DFT results

r²SCAN+D3(BJ) predicts that a 2D sheet of TiSnSe2Te2 [P2/m] (2 layers) has a ⟨dNN⟩ of 2.681 angstrom, a vertical height h between the lowest and highest atoms of 10.13 angstrom and an average spacing between neighboring layers of 6.508 angstrom.

DFT (PBEsol) gives a thin (11-20)-oriented layer of TiAuAl (about 9 Å thick, with Cd for the outermost Al) a ⟨dNN⟩ of 2.656 angstrom, a vertical height h between the lowest and highest atoms of 7.617 angstrom and a nearest-neighbour separation between a substitutional atom and the host film of 2.788 angstrom.

DFT (r2SCAN) gives the In2Te(010) surface [Cmcm] (12.9 Å film) a ⟨dNN⟩ of 3.017 angstrom, a geometric slab thickness excluding atomic radii of 11.34 angstrom and a min. internuclear distance of 2.939 angstrom.

DFT (r2SCAN) predicts that the beta-TiCu4(100) surface (6.7 Å film) has a ⟨dNN⟩ of 2.472 angstrom, a geometric slab thickness excluding atomic radii of 5.225 angstrom and a min. internuclear distance of 2.411 angstrom.

DFT (r2SCAN) gives the Al2GeS(110) surface [I-42d] (7.9 Å film) a ⟨dNN⟩ of 2.374 angstrom, a geometric slab thickness excluding atomic radii of 6.782 angstrom and a min. internuclear distance of 2.321 angstrom.

DFT (r2SCAN) predicts that the Pb6S2SeTe3(010) surface [C2/m] (6.6 Å film) has a ⟨dNN⟩ of 2.921 angstrom, a geometric slab thickness excluding atomic radii of 4.746 angstrom and a min. internuclear distance of 2.748 angstrom.

DFT (PBEsol) predicts that the ZrMnPt2(100) surface [I-4m2] (3.9 Å film) has a ⟨dNN⟩ of 2.660 angstrom, a geometric slab thickness excluding atomic radii of 3.881 angstrom and a min. internuclear distance of 2.640 angstrom.

DFT (PBEsol) gives the SrMgZn(11-20) surface [P-6m2] (4.8 Å film) a ⟨dNN⟩ of 2.890 angstrom, a geometric slab thickness excluding atomic radii of 3.020 angstrom and a min. internuclear distance of 2.711 angstrom.

DFT (r2SCAN) gives the (010) surface of V3Mo2Ru [Cmmm] (12.8 Å film) a ⟨dNN⟩ of 2.560 angstrom, a geometric slab thickness excluding atomic radii of 10.74 angstrom and a min. internuclear distance of 2.506 angstrom.

DFT (PBEsol) predicts that the InGa2Sn(100) surface [P4/nmm] (7.4 Å film) has a ⟨dNN⟩ of 2.958 angstrom, a geometric slab thickness excluding atomic radii of 5.036 angstrom and a min. internuclear distance of 2.878 angstrom.

DFT (PBEsol) gives the La2YCu3O6(110) surface [C2/m] (3.6 Å film) a ⟨dNN⟩ of 1.885 angstrom, a geometric slab thickness excluding atomic radii of 2.484 angstrom and a min. internuclear distance of 1.775 angstrom.

DFT (r2SCAN) gives the Rh3Co4(11-20) surface [R-3m] (6.5 Å film) a ⟨dNN⟩ of 2.439 angstrom, a geometric slab thickness excluding atomic radii of 5.155 angstrom and a min. internuclear distance of 2.318 angstrom.

DFT (PBEsol) gives the Au3Ge2(100) surface [P-1] (19.5 Å film) a ⟨dNN⟩ of 2.569 angstrom, a geometric slab thickness excluding atomic radii of 18.16 angstrom and a min. internuclear distance of 2.509 angstrom.

DFT (PBEsol) predicts that the CoCu2Al(11-20) surface [R3m] (6.5 Å film) has a ⟨dNN⟩ of 2.398 angstrom, a geometric slab thickness excluding atomic radii of 5.690 angstrom and a min. internuclear distance of 2.293 angstrom.

DFT (r2SCAN) gives the (110) surface of Ca4YIn5 [P4/mmm] (8.0 Å film) a ⟨dNN⟩ of 3.269 angstrom and a min. internuclear distance of 3.200 angstrom.

DFT (PBEsol) gives the CsUAuTe3(110) surface [Cmcm] (12.5 Å film) a ⟨dNN⟩ of 2.919 angstrom, a geometric slab thickness excluding atomic radii of 11.36 angstrom and a min. internuclear distance of 2.642 angstrom.

hybrid DFT (HSE06) predicts that the GaAlAsSb(010) surface [Pmm2] (14.6 Å film) has a ⟨dNN⟩ of 2.527 angstrom, a geometric slab thickness excluding atomic radii of 13.35 angstrom and a min. internuclear distance of 2.425 angstrom.

DFT (PBEsol) gives the NaTmS2(11-20) surface [R-3m] (3.9 Å film) a ⟨dNN⟩ of 2.588 angstrom, a geometric slab thickness excluding atomic radii of 2.127 angstrom and a min. internuclear distance of 2.534 angstrom.

DFT (r2SCAN) predicts that the FrOsF6(11-20) surface [R-3] (12.1 Å film) has a ⟨dNN⟩ of 2.047 angstrom, a geometric slab thickness excluding atomic radii of 10.88 angstrom and a min. internuclear distance of 1.879 angstrom.

r²SCAN+rVV10 gives a 2D sheet of SnZnSeTe [P63mc] (2 layers) a ⟨dNN⟩ of 2.641 angstrom, a vertical height h between the lowest and highest atoms of 13.35 angstrom and an average spacing between neighboring layers of 8.349 angstrom.

DFT (r2SCAN) predicts that the Ca8Rh(111) surface [Fm-3m] (6.4 Å film) has a ⟨dNN⟩ of 2.969 angstrom, a geometric slab thickness excluding atomic radii of 3.058 angstrom and a min. internuclear distance of 2.731 angstrom.

hybrid DFT (HSE06) predicts that the Cs2NbSeCl5(100) surface [I4mm] (14.6 Å film) has a ⟨dNN⟩ of 2.672 angstrom, a geometric slab thickness excluding atomic radii of 14.53 angstrom and a min. internuclear distance of 2.313 angstrom.

hybrid DFT (HSE06) gives the Zn2TaN3(100) surface [Cmc21] (4.9 Å film) a ⟨dNN⟩ of 1.917 angstrom, a geometric slab thickness excluding atomic radii of 3.093 angstrom and a min. internuclear distance of 1.894 angstrom.

DFT (r2SCAN) gives the Hf2TiMoSi2(100) surface [P21/m] (13.8 Å film) a ⟨dNN⟩ of 2.596 angstrom, a geometric slab thickness excluding atomic radii of 12.56 angstrom and a min. internuclear distance of 2.497 angstrom.

DFT (PBEsol) predicts that a (101) film of SrNi4Sn2 (about 8 Å thick, with Cu for the outermost Ni) has a ⟨dNN⟩ of 2.528 angstrom, a vertical height h between the lowest and highest atoms of 7.634 angstrom and a nearest-neighbour separation between a substitutional atom and the host film of 2.326 angstrom.

rVV10 gives a 2D sheet of CdSn2S3 [Imm2] (1 layer) a ⟨dNN⟩ of 2.624 angstrom, a vertical height h between the lowest and highest atoms of 5.314 angstrom, a lattice parameter a of 4.080 angstrom and a lattice constant b of 4.497 angstrom.

DFT (r2SCAN) predicts that the Sc3Rh2Al(110) surface [P4/mmm] (4.6 Å film) has a ⟨dNN⟩ of 2.656 angstrom, a geometric slab thickness excluding atomic radii of 2.462 angstrom and a min. internuclear distance of 2.600 angstrom.

DFT (r2SCAN) predicts that the CaCu8As4(101) surface [I4/m] (10.7 Å film) has a ⟨dNN⟩ of 2.454 angstrom, a geometric slab thickness excluding atomic radii of 10.49 angstrom and a min. internuclear distance of 2.324 angstrom.

DFT (r2SCAN) predicts that the Hf4CuZn3(110) surface [P4/mmm] (4.6 Å film) has a ⟨dNN⟩ of 2.710 angstrom, a geometric slab thickness excluding atomic radii of 2.507 angstrom and a min. internuclear distance of 2.571 angstrom.

hybrid DFT (HSE06) predicts that the Al2BP3(100) surface [Imm2] (5.4 Å film) has a ⟨dNN⟩ of 2.094 angstrom, a geometric slab thickness excluding atomic radii of 4.035 angstrom and a min. internuclear distance of 1.921 angstrom.

DFT (PBEsol) predicts that a (10-10) film of SrMgGa4 (about 12 Å thick (on the ordered crystal's own axes), with Al for the outermost Ga) has a ⟨dNN⟩ of 2.794 angstrom, a vertical height h between the lowest and highest atoms of 10.46 angstrom and a nearest-neighbour separation between a substitutional atom and the host film of 2.609 angstrom.

DFT (r2SCAN) predicts that the (100) surface of TiPt8 [I4/mmm] (4.1 Å film) has a ⟨dNN⟩ of 2.649 angstrom, a geometric slab thickness excluding atomic radii of 2.677 angstrom and a min. internuclear distance of 2.552 angstrom.